First-principles data

Task: estimate the HISS result for C on Si's site in α-quartz SiO2 in P3221 (net spin 1 μB at charge -1 and 0 μB at charge -2) (remark: it has rearranged away from the named sites; one charge is never the lowest (negative U); the same atoms are lower as another defect; such values missed their lab check).
Answer: lattice relaxation energy in charge state -1, starting from the relaxed structure of charge state -2 2.19 eV, S (q = -1, from the q = -2 geometry) 58, effective phonon energy ħΩ in charge state -1, along the -1/-2 configuration coordinate 33 meV, lattice relaxation energy in charge state -2, starting from the relaxed structure of charge state -1 2.12 eV, S (q = -2, from the q = -1 geometry) 48 and effective phonon energy ħΩ in charge state -2, along the -1/-2 configuration coordinate 39 meV

Task: estimate the DD-r2SCAN result for a Pd-on-Si substitution (PdSi) in β-trisilicon tetranitride (net spin 1 μB at charge -3 and 0 μB at charge -4) (remark: an unsure charge correction; such values missed their lab check).
Answer: lattice relaxation energy in charge state -3, starting from the relaxed structure of charge state -4 1.26 eV, S (q = -3, from the q = -4 geometry) 50, effective phonon energy ħΩ in charge state -3, along the -3/-4 configuration coordinate 22 meV, lattice relaxation energy in charge state -4, starting from the relaxed structure of charge state -3 1.55 eV, S (q = -4, from the q = -3 geometry) 41 and effective phonon energy ħΩ in charge state -4, along the -3/-4 configuration coordinate 34 meV

Q: What does DD-r2SCAN give for interstitial C in wurtzite AlN in P63mc (net spin 1 μB at charge +1 and 2 μB at charge 0) (remark: the spin is unsure; such values missed their lab check)?
A: The lattice relaxation energy in charge state +1, starting from the relaxed structure of charge state 0 is 1.16 eV, the S (q = +1, from the q = 0 geometry) is 18, the effective phonon energy ħΩ in charge state +1, along the +1/0 configuration coordinate is 59 meV, the lattice relaxation energy in charge state 0, starting from the relaxed structure of charge state +1 is 1.07 eV, the S (q = 0, from the q = +1 geometry) is 15 and the effective phonon energy ħΩ in charge state 0, along the +1/0 configuration coordinate is 63 meV.

Task: estimate the r²SCAN result for Tc on Ga's site in zinc-blende GaP in F-43m (net spin 1 μB at charge +1 and 0 μB at charge 0) (remark: such values missed their lab check).
Answer: lattice relaxation energy in charge state +1, starting from the relaxed structure of charge state 0 0.08 eV, S (q = +1, from the q = 0 geometry) 2.9, effective phonon energy ħΩ in charge state +1, along the +1/0 configuration coordinate 23 meV, lattice relaxation energy in charge state 0, starting from the relaxed structure of charge state +1 0.08 eV, S (q = 0, from the q = +1 geometry) 2.9 and effective phonon energy ħΩ in charge state 0, along the +1/0 configuration coordinate 24 meV

Task: estimate the DD-r2SCAN result for the H–Fe complex (H_i–Fe_i) in diamond cubic elemental silicon (net spin 2 μB at charge +1 and 3 μB at charge 0, in a metastable form at charge +1) (remark: such values missed their lab check).
Answer: lattice relaxation energy in charge state +1, starting from the relaxed structure of charge state 0 0.08 eV, S (q = +1, from the q = 0 geometry) 3.4, effective phonon energy ħΩ in charge state +1, along the +1/0 configuration coordinate 23 meV, lattice relaxation energy in charge state 0, starting from the relaxed structure of charge state +1 0.08 eV, S (q = 0, from the q = +1 geometry) 3.5 and effective phonon energy ħΩ in charge state 0, along the +1/0 configuration coordinate 24 meV

Task: estimate the r²SCAN result for interstitial Co (Co_i) in monoclinic hafnium(IV) oxide in P2_1/c, #14 (net spin 1 μB at charge 0 and 0 μB at charge -1) (remark: such values missed their lab check).
Answer: lattice relaxation energy in charge state 0, starting from the relaxed structure of charge state -1 0.88 eV, S (q = 0, from the q = -1 geometry) 26, effective phonon energy ħΩ in charge state 0, along the 0/-1 configuration coordinate 26 meV, lattice relaxation energy in charge state -1, starting from the relaxed structure of charge state 0 0.86 eV, S (q = -1, from the q = 0 geometry) 25 and effective phonon energy ħΩ in charge state -1, along the 0/-1 configuration coordinate 26 meV

Q: What does DD-r2SCAN give for Al on Zn's site next to a vacancy of O in InGaZnO4 in P2/m (with its cations ordered, on the O site with 3 In + 1 Zn neighbours at a mean 2.12 Å, net spin 0 μB at charge +3 and 1 μB at charge +2) (remark: one charge is never the lowest (negative U); the pair isn't bound at some charges; such values missed their lab check)?
A: The lattice relaxation energy in charge state +3, starting from the relaxed structure of charge state +2 is 1.06 eV, the S (q = +3, from the q = +2 geometry) is 40, the effective phonon energy ħΩ in charge state +3, along the +3/+2 configuration coordinate is 22 meV, the effective phonon energy ħΩ in charge state +2, along the +3/+2 configuration coordinate is 21 meV and the free-to-bound emission linewidth at 0 K (hole capture in charge state +2) is 0.45 eV.

Q: What does HSE give for a Br-on-O substitution (BrO) in corundum (aluminum(III) oxide) (net spin 1 μB at charge +4 and 2 μB at charge +3, in a metastable form at charge +3) (remark: it has rearranged away from the named sites; one charge is never the lowest (negative U); the spin is unsure; an unsure charge correction; such values missed their lab check)?
A: The lattice relaxation energy in charge state +4, starting from the relaxed structure of charge state +3 is 2.11 eV, the S (q = +4, from the q = +3 geometry) is 40, the effective phonon energy ħΩ in charge state +4, along the +4/+3 configuration coordinate is 47 meV, the lattice relaxation energy in charge state +3, starting from the relaxed structure of charge state +4 is 2.28 eV, the S (q = +3, from the q = +4 geometry) is 64 and the effective phonon energy ħΩ in charge state +3, along the +4/+3 configuration coordinate is 31 meV.